DFT results

bulk 2H-tungsten disulphide, Cu diffusing interstitially, charge state +1 by HSE06 (remark: this method missed its lab check) => activation energy for migration in the (0 0 1) plane 0.38 eV
Sc2W3O12 (Pbcn), Sc on W's site, site 8d at 0.14 0.4 0.38 by r2SCAN with HSE06 band edges (remark: further charges may be stable) => free-to-bound emission linewidth at 300 K (hole capture in charge state -1) 0.70 eV
monoclinic Mg₂TaN₃ (C2/m), Mg antisite on the Ta site by HSE06 (remark: further charges may be stable) => acceptor level (0/−1) above Ev 0.00 eV, acceptor level (0/−1) below Ec 2.13 eV, double acceptor level (−1/−2) above Ev 0.01 eV, double acceptor level (−1/−2) below Ec 2.12 eV, triple acceptor level (−2/−3) above Ev 0.03 eV, triple acceptor level (−2/−3) below Ec 2.10 eV
(101)-oriented tetragonal BeSnSb₂ surface (I4̄2d), terminated by half a plane of Sb, with Be beneath, from the bulk band edges by r2SCAN+rVV10 => CBM depth below vacuum 4.13 eV
CuPS3 (R-3) by r2SCAN+rVV10 => exfoliation energy per unit area 17.8 meV Å⁻², per-atom exfoliation energy 53 meV/atom, exfoliation energy from a more stable stacking 18.3 meV Å⁻², monolayer density of states at the Fermi level 0.33 per eV per atom, monolayer work function 5.93 eV
(101̄1)-oriented rhombohedral Sr₃ZnPtO₆ surface (R3̄c), Sr-terminated, with O beneath, from the bulk band edges by HSE06 => CBM depth below vacuum 0.27 eV
orthorhombic copper(I) tetrathiophosphate (Pmn2₁), native Cu interstitial, in the growth limit that most favours this defect by r2SCAN with HSE06 band edges (remark: further charges may be stable) => defect formation energy ΔHD,q (q = +1, EF = EV) 0.54 eV, defect formation energy ΔHD,q (q = 0, EF = EV) 2.06 eV, defect formation energy ΔHD,q (q = -1, EF = EV) 3.52 eV
gallium(III) phosphide, H at an interstitial site, in the growth limit that most favours this defect by r2SCAN with HSE06 band edges => defect formation energy at mid-gap 2.30 eV